First-principles data

compound; theory; result
(10-11) grain boundary of ruthenium whose interstitial holes 2 and 3 are both filled by C; LDA (VASP, on a learned potential's structure, mesh ang: 32); "per-defect segregation energy -0.47 eV; interfacial energy of the grain boundary -0.51 J/m^2"
Mo Σ11(332) GB with O substituted at its most open site and S at its most compressed site; r2SCAN (VASP, on a learned potential's structure, cutoff ev: 450, grain ang: 14, mesh ang: 45, relaxed ang: 10, semicore: True); per-defect segregation energy -1.70 eV